First-principles data

3C-SiC (F-43m) with Se on 6.25% of the C sites (3.0×10²¹ cm⁻³), periodic array of neutral dopants, at the undoped r2SCAN lattice, no spin-orbit coupling | r2SCAN meta-GGA (remark: the same calculation in HSE06 missed its lab check; the Fermi level is uncertain) | Fermi level with the valence band maximum set to zero: 2.679 eV
hexagonal ZnO (P63mc) in which Lu substitutes for 1.39% of the Zn (dopant concentration 5.9×10²⁰ cm⁻³), without spin-orbit coupling, periodic arrangement of neutral dopant atoms, undoped bulk r2SCAN cell dimensions | TASK on r²SCAN geometries (remark: the same calculation in HSE06 missed its lab check) | Fermi level with the valence band maximum set to zero: 2.847 eV | increase in the optical absorption threshold energy: 0.873 eV | electron optical effective mass: 0.399 m_e | bare free-carrier plasmon energy: 1.42 eV
Lu-substituted InGaZnO₄ (R3m, 11.1% of the Zn sublattice, 1.4×10²¹ cm⁻³), crystalline, separate Ga and Zn layers, periodic dopants (q = 0), undoped r2SCAN cell, w/o SOC | LAK on r²SCAN geometries (remark: the same calculation in HSE06 missed its lab check) | Fermi level with the valence band maximum set to zero: 3.451 eV | increase in the optical absorption threshold energy: 1.484 eV | electron optical effective mass: 0.468 m_e | bare free-carrier plasmon energy: 2.00 eV
α-Ga₂O₃ (R-3c) with Sn at 6.25% of the Ga positions and a dopant density of 2.6 × 10²¹ /cm³, without spin-orbit coupling, periodic arrangement of neutral dopant atoms, undoped bulk r2SCAN cell dimensions | TASK on r²SCAN geometries (remark: the same calculation in HSE06 missed its lab check) | Fermi level with the valence band maximum set to zero: 5.936 eV | electron optical effective mass: 0.565 m_e | bare free-carrier plasmon energy: 2.51 eV
Zn₂SnO₄ (P₄₁₂₂) doped to 3.1×10²¹ cm⁻³ with Ta on the Sn sublattice (25% of sites), without spin-orbit coupling, periodic arrangement of neutral dopant atoms, undoped bulk r2SCAN cell dimensions | LAK on r²SCAN geometries (remark: the same calculation in HSE06 missed its lab check; the Fermi level is uncertain) | Fermi level with the valence band maximum set to zero: 4.238 eV | increase in the optical absorption threshold energy: 1.973 eV
hexagonal ZnO (P63mc) in which Ta substitutes for 1.39% of the Zn (dopant concentration 5.9×10²⁰ cm⁻³), periodic dopant array, charge state q = 0, cell fixed to the undoped r2SCAN lattice, local symmetry 3m, no SOC | TASK on r²SCAN geometries (remark: the same calculation in HSE06 missed its lab check; another form is close in energy, and other methods may prefer it) | Fermi level with the valence band maximum set to zero: 2.977 eV | increase in the optical absorption threshold energy: 1.004 eV | electron optical effective mass: 0.443 m_e | bare free-carrier plasmon energy: 1.35 eV
hexagonal GaN (P63mc) in which Hf substitutes for 1.39% of the Ga (dopant concentration 6.1×10²⁰ cm⁻³), without spin-orbit coupling, periodic arrangement of neutral dopant atoms, undoped bulk r2SCAN cell dimensions | TASK on r²SCAN geometries (remark: the same calculation in HSE06 missed its lab check) | Fermi level with the valence band maximum set to zero: 3.938 eV | increase in the optical absorption threshold energy: 1.083 eV | electron optical effective mass: 0.366 m_e | bare free-carrier plasmon energy: 1.52 eV
Se_P-doped InAlP₂ (P-4m2) at 6.25% site fraction, 1.4×10²¹ Se/cm³, ordered alloy, periodic dopants in charge state q = 0, undoped lattice parameters from r2SCAN, w/o SOC | TASK on r²SCAN geometries (remark: the same calculation in HSE06 missed its lab check; the sampled k-points may miss some valleys) | Fermi level with the valence band maximum set to zero: 2.852 eV | electron optical effective mass: 0.473 m_e | bare free-carrier plasmon energy: 1.99 eV